DFT results

formula; symmetry; case; theory; result
K2LiScI2Br4; I4/m; +1.5% biaxial strain in the (110) plane; r²SCAN; "frequency of the lowest Γ-point optical mode (negative values denote imaginary frequencies) 10.39 cm⁻¹; average electronic part of the relative permittivity 3.421; n_avg (long-wavelength limit, mean over directions) 1.849"
zirconium nickel germanide ZrNiGe; No. 186; -; PBEsol; frequency of the lowest Γ-point optical mode (negative values denote imaginary frequencies) 138.4 cm⁻¹